Simulation summary

formula & space group & theory & remark & volume [Å³ per atom] \\
\hline
tetragonal CdZnSn2As4 & I-4 & r2SCAN & - & 27 \\
tetragonal Fe2CoSi & I4/mmm & r2SCAN & doubtful & 11 \\
trigonal BaTlAs & P3m1 & r2SCAN+D4 & - & 33 \\
orthorhombic BaSrMg2In6 & C222 & r2SCAN & - & 29 \\
RbGaSbH & P3m1 & PET-OMAD-S (machine-learned potential) & - & 26 \\
rhombohedral La2ScAlO6 & R-3 & MACE-MPA-0 (machine-learned potential) & - & 12 \\
tetragonal Pd3Cu2 & I4/mmm & vdW-DF3-opt2 & - & 14 \\
monoclinic CsKLi2Cd2O4 & Cm & BLYP & - & 18 \\
Y4Pt4GaSn5 & P1 & r2SCAN & - & 22 \\
NaO2Cl & C2/c & MACE-MPA-0 (machine-learned potential) & - & 16 \\
monoclinic ordered GaSe0.5S0.5 & Cm & rVV10 & - & 24 \\
Pb2Sn2S3Te & P-1 & PBEsol & doubtful: it relaxed to a cell whose proportions differ from the given one's by over 8% & 26 \\
Nb2PdS6 & C2/m & r2SCAN+D3(BJ) & - & 19 \\
tetragonal Y8Al & I4/mmm & PET-OMAD-S (machine-learned potential) & - & 29 \\
monoclinic ZnSnPSb & Cc & rMS-RPBEl & - & 27 \\
orthorhombic Y2Ni3 & Cmce & PET-OMat-S (machine-learned potential) & - & 18 \\